[GGA-PBEsol] trigonal ordered Ge₀.₈₇₅Si₀.₁₂₅ (space group P3m1), Va_Ge⁰ center (site 2 of 7), 32-atom cell: mean outward shift of the defect site's first shell of neighbours = -0.326 Å, largest shift of a host atom = 0.460 Å
[PET-OMat-S (machine-learned potential)] hexagonal Hf₃As₂S₃ (space group P6̄2m), Si_As center, 1 in 6: substitution energy = 1.38 eV
[SevenNet-0 (machine-learned potential)] rhombohedral GaAlAsSb(112̄0) surface (space group R3m), 10.5 Å film: surface energy = 0.44 J/m2
[HSE06@PBE] monoclinic SnGe₂SiO₈ (space group C2/m), Oᵢ⁰ center, 36-atom cell: calculated widest gap near the Fermi level = 3.969 eV, calculated gap between filled and empty levels = 3.969 eV
[MS2] β-SiC, Sn_Si center, 1 in 27 (remark: doubtful: it includes the strain energy of another functional's geometry): substitution energy = 2.86 eV
[PBEsol+D3(BJ)] tetragonal AlCu (space group P4/mmm), under +1.5% of biaxial strain in the (001) plane: density of states within about 0.4 eV of the Fermi level = 0.301 states/eV per atom
[SevenNet-0 (machine-learned potential)] trigonal Li₃LaCSe (space group P3m1): shear modulus (Hill average) = 36.19 GPa, Young's modulus (Hill average) = 89.52 GPa, elastic constant C11 = 118.2 GPa, elastic constant C12 = 45.10 GPa, elastic constant C13 = 19.89 GPa, elastic constant C33 = 108.1 GPa
[GFN1-xTB (tight binding)] monoclinic ordered Ge₀.₅Si₂.₅N₄ (space group Pm), S_N center (site 8 of 8), 1 in 16: calculated widest gap near the Fermi level = 1.679 eV, calculated gap between filled and empty levels = 0.000 eV